First-principles data

Crystal  Space group  System  Theory  Remark  Result
Ti2CN  I4_1/amd, #141  vacancy-mediated rhenium diffusion on the titanium sublattice, an ordered alloy  RPBE on r2SCAN geometries  the same calculation in r2SCAN missed its lab check  diffusion activation energy at constant vacancy concentration 3.66 eV
amorphous InGaZnO4 with a surface OH density of 6.9 nm⁻²  -  loss peak (mostly the bend of OH bonded to In and Zr) in the infrared difference spectrum (after less before, reacting groups only, field normal to the surface, 20 cm-1 line width) of the step O-ZrCl3* + H2O → O-ZrCl2(OH)* + HCl (earlier: ZrCl4 binds at O-H and loses Cl as HCl), 1.2 nm² cell  r2SCAN+rVV10  such values missed their lab check in r2SCAN+rVV10; one small patch, and a learned potential made the glass; other bonds also changed, which the equation doesn't show; the product may have lower forms  wave number (harmonic) 1219 cm^-1
a-InGaZnO (In:Ga:Zn = 3:1:1)  -  In atom (bonded to 6 O; to 5 O without the defect; 2.64 Å from the defect) at interstitial H (charge +1; as a hydroxyl; nearest metals Zn at 2.3 Å, In at 2.6 Å, In at 2.6 Å, In at 2.6 Å and In at 3.0 Å)  r2SCAN  not checked against measurements; a learned potential made the glass; the structure isn't a minimum in HSE06; includes a lasting rearrangement of the glass; without the cell's charged background, about 0.2 eV higher per unit of positive charge; with the core hole its sign may differ  initial-state ΔBE(In 1s) vs. the In mean in the defect-free film -0.12 eV; initial-state chemical shift of the In 1s XPS binding energy from the same atom's defect-free value -0.50 eV
bixbyite In2O3  -  Ba_In, S6-symmetric In site, charge -1  HSE06  -  Ba–O interatomic distance (3 closest O neighbours) 2.50 Å; d(Ba–O) for the 4th–6th nearest O atoms 2.58 Å